| crystal | symmetry | system | theory | remark | result |
|---|---|---|---|---|---|
| NiSi | Pnma | interstitial O, another low site, O next to 2 Si and 1 Ni, 1.32 Å from the nearest ideal Si site | r2SCAN+rVV10 on rescaled r2SCAN geometries | not checked against measurements | relative energy (above r2SCAN's most stable site, which has O next to 1 Si and 3 Ni; without zero-point energy) 0.16 eV |
| Nb2N | P-31m | interstitial Cl, another low site, Cl takes a site of N and pushes that atom out, Cl next to 6 Nb, host N displaced off the lattice sites, 0.04 Å from the nearest ideal N site | RPBE on rescaled r2SCAN geometries | not checked against measurements; the lowest interstitial has a host atom off its site, which may take a high barrier to reach | relative energy (above r2SCAN's most stable site, which has Cl next to 6 Nb and 1 N, host N displaced off the lattice sites; without zero-point energy) -0.01 eV |